r2SCAN-D4//PBE0-D3(BJ) run on gas-phase reaction AlH2I → AlH2 + I (remark: not checked against measurements) finished: bond dissociation enthalpy at 298 K = 342.7 kJ mol⁻¹
r2SCAN on r2SCAN+rVV10 geometries run on α-cristobalite SiO2(101) with 4.9 Q³ silanols/nm², Al atom (in C2H6AlO3; bonded to 2 C, and to 2 O of the surface) of the adsorbed product of the step O-AlMe2* + O3 → O-AlMe(CH2-OOOH)* (earlier: AlMe3 monomer binds at O-H and loses Me as CH4), coverage 0.61 per nm² (remark: the product may have lower forms) finished: ground-state QTAIM charge of Al = 2.37 e, net Bader charge of the core-ionized aluminum atom, core-hole charge included = 2.57 e, core-hole-induced increase in the adsorbate's Bader electron count (overestimates CT) = 0.24
PBEsol on HSE06 geometries run on rutile SnO2 in P42/mnm, Ti on Sn's site, charge +1, spin 1/2, about C2v symmetry, nucleus: Sn with 6 O at 2.06 to 2.09 Å, 4.2 Å from the atom with the most spin, mean of 4 alike finished: site spin magnetisation (Voronoi-cell integration) = -0.001 electrons
DFT-r2SCAN run on reduced-density amorphous InGaZnO4 (ρ = 4.75 g cm⁻³), O atom (bonded to 2 In, 1 Ga and 1 Zn; 2.70 Å from the defect) at an O vacancy holding one H (charge -1; as H on metal; the missing O was bonded to 1 In and 2 Ga; nearest metals Ga at 1.6 Å, Ga at 1.8 Å, In at 2.3 Å, Zn at 3.2 Å and Zn at 3.2 Å) (remark: such values missed their lab check; a learned potential made the glass; metals trap two of the electrons, and in HSE06 such forms are almost never as stable as charge +1) finished: ¹⁷O quadrupole coupling C_Q (eQV_zz/h) = 3.96 MHz, η_Q = 0.64